Simulation summary

bare m-HfO2(-111) surface with HBr added (0.8 per nm²), recoil ejection of Br from the surface, T = 0 K, cell area A = 1.31 nm², outward recoil ⊥ surface, outermost Br bound to 3 substrate Hf atoms by PBEsol on r²SCAN geometries (remark: not checked against measurements) => frozen-atom removal energy (to take neutral Br far away with every atom frozen) 5.07 eV